DFT results

- Cr8O21 (P-1, no. 2): r²SCAN+U K0 29 GPa
- Sc3O4F (Pnma, no. 62): DFT-r2SCAN K0 145 GPa
- Ni2Zn3Ge (Fd-3m, no. 227): DFT-r2SCAN K0 141 GPa
- Y2SiO4S (Pbcm, no. 57): DFT-r2SCAN K0 98 GPa
- strontium metatantalate (Pbcn, no. 60): DFT-r2SCAN K0 108 GPa
- Ba3InAs3 (Pnma, no. 62): DFT-r2SCAN K0 33 GPa
- Os4ZnGa6Si (P2, no. 3): DFT-r2SCAN K0 207 GPa
- Ac5Si4 (P6/mmm, no. 191): DFT-r2SCAN K0 55 GPa